DFT results

Q: What does r2SCAN molecular dynamics give for the recoil ejection of N from the surface of bare HfN(100) slab (topmost N, bonded to 5 Hf atoms of the slab, initial velocity along the outward normal, 0.82 nm² supercell, T = 0 K) (remark: not checked against measurements)?
A: The outward kinetic energy of the emitted nitrogen atom far from the surface, estimated for a recoil of 9.171 eV is 0.22 eV and the outward kinetic energy of the emitted nitrogen atom far from the surface, estimated for a recoil of 12.2 eV is 3.44 eV.

Q: What does r2SCAN molecular dynamics give for the recoil ejection of N from the surface of a-Si3N4 with F and NH after structural rearrangement (1.16 nm² slab at 0 K, N launched along the outward normal from 1.35 Å below the top atom, 3 bonds to substrate Si) (remark: not checked against measurements; a learned potential made the glass)?
A: The outward kinetic energy of the emitted nitrogen atom far from the surface, estimated for a recoil of 11.16 eV is 0.22 eV and the outward kinetic energy of the emitted nitrogen atom far from the surface, estimated for a recoil of 13.68 eV is 3.23 eV.